compound; symmetry; method; remark; highest Γ-point phonon frequency [1/cm]
CeYLu2O6; No. 155; MACE-MPA-0 (machine-learned potential); without LO-TO splitting; 610